Br-atom loss on electron ionization of gaseous SiFClBr (products: SiFCl⁺ + Br + 2 e⁻) by PBE0-D3(BJ)//ωB97X-D3(BJ) (remark: not checked against measurements) => 0 K thermochemical threshold energy 12.20 eV
(111)-oriented CoSi2 with a bare surface ending in the atomic planes Si, Co, Si, C atom (in C2H5; bonded to 3 H and C) of reacted GaEt3 (split into C4H10Ga (on Co and Si) and C2H5 (on Si)), coverage 0.91 per nm² by r2SCAN ΔSCF on r2SCAN+rVV10 geometries (remark: its lab check passed, but had no case like this; other products may be lower) => C 1s BE (vs. E_F, one-point calibration to experiment) 283.88 eV
clean, distorted cubic TaN(100) surface, surface Ta atom (bonded to 5 N, and to O of the adsorbate; 0.6 Å below the adsorbate-free surface's top heavy atom) beside intact adsorbed MeOH, coverage 0.65 per nm² by RPBE ΔSCF on r2SCAN+rVV10 geometries (remark: its lab check passed, but had no case like this; the thin slab distorts; the surface is metastable, as it has a lower form; the slab is probably too thin, so it may be 0.4 eV off) => Ta 4f7/2 relative binding energy (substrate line set to zero) -0.12 eV
aqueous oxidation of the Si-H bond of SiH(SiH3)2-H (a cluster model of silicon) by H2O2 with H3O⁺, 3 further explicit waters, etchant at 1 mol/L, its parts already together, one-step oxidation by r2SCAN-D4/SMD//B3LYP-D4 (remark: this method missed its lab check) => ΔG of the reactant complex vs. separated reactants (25 °C) 22.7 kJ/mol, free energy barrier from the separated reactants at 25 °C for forming Si–O and H–O bonds and breaking Si–H and O–O bonds with transfer of 2 H 86.8 kJ/mol, G_rel of the product complex (25 °C, reference: infinitely separated reactants) -391.2 kJ/mol